Simulation summary

| Compound | Space group | Case | Functional | Remark | Result |
|---|---|---|---|---|---|
| ordered ReS0.25Se1.25Te0.5 | Pm, #6 | - | MACE-MPA-0 (machine-learned potential) | doubtful: it includes the strain energy of another functional's geometry | ΔEf -0.17 eV atom⁻¹ |
| α-magnesium sulphate | - | -1.5% strain applied along the [010] axis | PBE0@PBE | - | calculated E_gap 8.74 eV |
| Nb8Ni2SnSi | P422 | - | DFT (PBEsol) | - | ΔEf -0.20 eV atom⁻¹ |
| YSeH | P-6m2, #187 | biaxial ε∥ = +1%, (0001) plane | DFT (PBE) | - | hole conductivity effective mass (directional harmonic mean) 0.211 m₀; energy relative to the unstrained structure 1.997 meV/atom; mean in-plane stress σ∥ (positive = tensile) 1.948 GPa |
| GaBAs2 | R3m, #160 | using the GaBP2 cell parameters | WC | doubtful | density of states within about 0.2 eV of the Fermi energy 0.050 states/eV per atom |
| Pb2Si3CGe4 | R3m, #160 | - | DFT (PBEsol) | - | density of states within about 0.2 eV of the Fermi energy 0.232 states/eV per atom |
| ordered Mg0.5Zn0.5O | P3m1, #156 | biaxial ε∥ = +1.2%, (0001) plane | DFT (PBE) | - | average volume per atom 12.4 Å^3/atom |
| Co2Cu | P4/mmm, #123 | - | WC | - | net magnetic moment μ 1.19 Bohr magnetons per atom |
| TiNbSiGe | Pmmm, #47 | - | DFT (PBE) | - | average volume per atom 16.1 Å^3/atom |
| cinnabar (HgS) | P3221 | -1% biaxial strain in the (0001) plane | revPBE+D3(BJ) | - | energy relative to the unstrained structure 0.643 meV/atom; mean in-plane stress σ∥ (positive = tensile) -0.474 GPa |
| In5GaP6 | P3m1, #156 | -0.75% strain applied along the [0001] axis | PET-OMat-S+D3(BJ) (machine-learned potential) | - | energy relative to the unstrained structure 0.480 meV/atom; uniaxial stress (+ tensile, − compressive) -0.832 GPa |
| Rh3Ge | Pm-3m | on the lattice of Pd3Ge | revTPSS | - | density of states within about 0.2 eV of the Fermi energy 1.312 states/eV per atom; average electron speed at the Fermi level 2.196 10⁵ m/s |